Simulation summary

TaBe12 (I4/mmm), r2SCAN structure by HSE06 → product of bulk resistivity and electron mean free path for current along a, with constant mean free path 20.4 ×10⁻¹⁶ Ω m², ρλ along the c axis at constant λ 11.3 ×10⁻¹⁶ Ω m², product of bulk resistivity and electron mean free path ρ0λ (constant λ, conductivity averaged over directions) 16.1 ×10⁻¹⁶ Ω m²
Ag3Pt (Pm-3m), relaxed using the r2SCAN functional by LAK → ρ₀λ product (constant mean free path approximation) 10.7 ×10⁻¹⁶ Ω m²